- the gas-phase dissociative electron attachment e⁻ + InBr3(NCMe) → InBr3⁻ + MeCN, NCMe: acetonitrile: r²SCAN-D4//ωB97X-D3(BJ) (remark: not checked against measurements) thermochemical threshold energy at 0 K -1.67 eV
- Br⁻ formation from gaseous SeO2Br2 by electron-induced ion-pair dissociation, leaving a rearranged SeO2Br⁺ fragment: r²SCAN-D4//ωB97X-D3(BJ) (remark: not checked against measurements) thermochemical threshold energy at 0 K 7.40 eV
- gas-phase dissociative electron attachment e⁻ + nPrNH2 → NH2CH2CH2 + CH3⁻, parent molecule: propylamine: B2GP-PLYP-D3(BJ)//ωB97X-D3(BJ) (remark: not checked against measurements) thermochemical threshold energy at 0 K 3.72 eV
- gas-phase dissociative ionization e⁻ + Hf(NMe2)2(OEt) → Hf(NMe2)(OEt)⁺ + NMe2 + 2 e⁻: r²SCAN-D4//ωB97X-D3(BJ) (remark: not checked against measurements) thermochemical threshold energy at 0 K 9.42 eV
- gas-phase reaction e + SeH(NCO) → Se(NCO) + H⁺ + 2e: PBE0-D3(BJ)//ωB97X-D3(BJ) (remark: not checked against measurements) thermochemical threshold energy at 0 K 16.54 eV
- the gas-phase dissociative ionization e⁻ + Co(CO)(NO)(SMe2) → Co(CO)(SMe2)⁺ + NO + 2 e⁻: PBE0-D3(BJ)//ωB97X-D3(BJ) (remark: not checked against measurements) thermochemical threshold energy at 0 K 7.68 eV
- the gas-phase dissociative electron attachment e⁻ + NHEt → NEt⁻ + H, parent molecule: ethylaminyl radical: ωB97M-V//ωB97X-D3(BJ) (remark: not checked against measurements) thermochemical threshold energy at 0 K 3.42 eV
- gas-phase dissociative electron attachment e⁻ + AlMe2(OAc) → AlMe2⁻ + OAc: B2GP-PLYP-D3(BJ)//ωB97X-D3(BJ) (remark: not checked against measurements) thermochemical threshold energy at 0 K 5.16 eV
- ionizing electron–Co(CO)(NO)(PH3) collision in the gas phase that yields the Co(CO)(PH3) cation, a neutral NO fragment and 2 free electrons: PBE0-D3(BJ)//ωB97X-D3(BJ) (remark: not checked against measurements) thermochemical threshold energy at 0 K 7.94 eV
- gas-phase dissociative electron attachment e⁻ + SeCl(SMe) → SeCl + SMe⁻: ωB97M-V//ωB97X-D3(BJ) (remark: not checked against measurements) thermochemical threshold energy at 0 K 0.59 eV
- dissociative attachment process e + S(O)H2 → O⁻ + H2S in the gas phase: CCSD(T)//ωB97X-D3(BJ) (remark: not checked against measurements) thermochemical threshold energy at 0 K 1.28 eV
- gas-phase reaction e + GeClBr → GeBr + Cl⁺ + 2e: r²SCAN-D4//ωB97X-D3(BJ) (remark: not checked against measurements) thermochemical threshold energy at 0 K 17.10 eV
- the gas-phase dissociative electron attachment e⁻ + Ta(NtBu)H3 → Ta(NtBu)H2 + H⁻: CCSD(T)//ωB97X-D3(BJ) (remark: not checked against measurements) thermochemical threshold energy at 0 K 2.71 eV
- gas-phase reaction e + PbO2 → PbO + O⁺ + 2e: CCSD(T)//ωB97X-D3(BJ) (remark: not checked against measurements; some of this molecule's thresholds have a large triples correction) thermochemical threshold energy at 0 K 15.18 eV
- H⁻ + PH(OH)⁺ ion-pair channel of gas-phase PH2(OH) under electron impact: CCSD(T)//ωB97X-D3(BJ) (remark: not checked against measurements) thermochemical threshold energy at 0 K 10.82 eV
- gas-phase dissociative ionization e⁻ + PHMe2 → PHMe⁺ + CH3 + 2 e⁻: CCSD(T)//ωB97X-D3(BJ) (remark: not checked against measurements) thermochemical threshold energy at 0 K 11.75 eV
- gas-phase dissociative electron attachment e⁻ + HfPhCl3 → HfPhCl2⁻ + Cl: PBE0-D3(BJ)//ωB97X-D3(BJ) (remark: not checked against measurements) thermochemical threshold energy at 0 K 4.34 eV
- the gas-phase ion-pair formation e⁻ + CH3CHF2 → CHF2CH2⁺ (rearranged) + H⁻ + e⁻, parent molecule: 1,1-difluoroethane: r²SCAN-D4//ωB97X-D3(BJ) (remark: not checked against measurements) thermochemical threshold energy at 0 K 11.14 eV
- e + Y(NH2) → Y+ + NH2- + e (ion-pair production, gas phase): r²SCAN-D4//ωB97X-D3(BJ) (remark: not checked against measurements; a ground state's spin is unsure) thermochemical threshold energy at 0 K 9.55 eV
- gas-phase dissociative ionization e⁻ + SiH3(CH2tBu) → SiH3 + CH2tBu⁺ (rearranged) + 2 e⁻: PBE0-D3(BJ)//ωB97X-D3(BJ) (remark: not checked against measurements) thermochemical threshold energy at 0 K 9.89 eV
- gas-phase DEA reaction SiHBr2 + e⁻ → SiBr2⁻ + H: r²SCAN-D4//ωB97X-D3(BJ) (remark: not checked against measurements) thermochemical threshold energy at 0 K 0.63 eV
- AlF⁺ + F + 2e⁻ channel in electron ionization of gaseous AlF2: PBE0-D3(BJ)//ωB97X-D3(BJ) (remark: not checked against measurements) thermochemical threshold energy at 0 K 14.09 eV
- the gas-phase dissociative ionization e⁻ + SbBr2 → SbBr + Br⁺ + 2 e⁻: ωB97M-V//ωB97X-D3(BJ) (remark: not checked against measurements) thermochemical threshold energy at 0 K 14.30 eV
- gas-phase ion-pair formation e⁻ + Se(SiMe3) → Se⁻ + SiMe3⁺ + e⁻: ωB97M-V//ωB97X-D3(BJ) (remark: not checked against measurements) thermochemical threshold energy at 0 K 7.57 eV
- gas-phase ion-pair process e⁻ + PCl2(NCO) → PCl2⁺ + NCO⁻ + e⁻: ωB97M-V//ωB97X-D3(BJ) (remark: not checked against measurements) thermochemical threshold energy at 0 K 8.60 eV
- gas-phase reaction e + RuH2(CO) → CO⁺ + RuH2 + 2e: B2GP-PLYP-D3(BJ)//ωB97X-D3(BJ) (remark: not checked against measurements) thermochemical threshold energy at 0 K 16.75 eV
- the gas-phase dissociative electron attachment e⁻ + COBr2 → CBr2⁻ + O: B2GP-PLYP-D3(BJ)//ωB97X-D3(BJ) (remark: not checked against measurements) thermochemical threshold energy at 0 K 5.33 eV
- gas-phase ion-pair formation e⁻ + SiMe3(CH2Ph) → SiMe2(CH2Ph)⁺ (rearranged) + CH3⁻ + e⁻: r²SCAN-D4//ωB97X-D3(BJ) (remark: not checked against measurements) thermochemical threshold energy at 0 K 9.60 eV
- gas-phase reaction e + H2S → SH + H⁺ + 2e: B2GP-PLYP-D3(BJ)//ωB97X-D3(BJ) (remark: not checked against measurements) thermochemical threshold energy at 0 K 17.31 eV
- COCl2⁺ + Cl + 2e⁻ channel in electron ionization of gaseous CCl3O, parent molecule: trichloromethoxy radical: r²SCAN-D4//ωB97X-D3(BJ) (remark: not checked against measurements) thermochemical threshold energy at 0 K 10.64 eV
- the gas-phase dissociative electron attachment e⁻ + SiH2=NH → SiH2⁻ + NH, parent molecule: silanimine: PBE0-D3(BJ)//ωB97X-D3(BJ) (remark: not checked against measurements) thermochemical threshold energy at 0 K 3.34 eV
- gas-phase ion-pair formation e⁻ + YCl3(NHMe2) → YCl2(NHMe2)⁺ + Cl⁻ + e⁻: PBE0-D3(BJ)//ωB97X-D3(BJ) (remark: not checked against measurements) thermochemical threshold energy at 0 K 7.54 eV